Calculated properties

Calculations on interstitial H near the interface of SiO2 on Si(001) (model 2) (1.3 Å into the Si from interface 1, bonded to 2 Si at charge +1, bonded to 1 Si at charge -1) with HSE (remark: one site in one model; shallow levels aren't counted) yield a charge state of lowest formation energy with EF at the silicon valence band edge of 1 e and a stable charge state with the Fermi level at the conduction band minimum of Si of -1 e.